DFT results

1. amorphous SiO2 with a surface F density of 4.1 nm⁻², reaction F* + RuO4 → RuO4F* (bound by one of its O in the place of that F), slab cell with a surface area of 1.45 nm²: r2SCAN+rVV10 (remark: one patch of a glass that a learned potential made; the product is barely a minimum; the slab has a lower form) bond distance of the new Ru-F bond in the final state 1.92 angstrom, bond distance of the new O-Si bond in the final state 1.62 angstrom